compound & space group & case & functional & lowest zone-center optical phonon frequency (negative if imaginary) [cm⁻¹] \\
\hline
Y2C electride & R-3m & +4.5% shear strain between [11-20] and [1-100] & DFT-PBEsol & 134.2 \\